First-principles data

HSE run on Ba₂ScBiO₂Te₃ (space group Cm, monoclinic) (remark: doubtful: it includes the strain energy of another functional's geometry) finished: energy of mixing from Ba2Bi2O2Te3 and Ba2Sc2O2Te3 in the C2/m structure = 8.714 meV/atom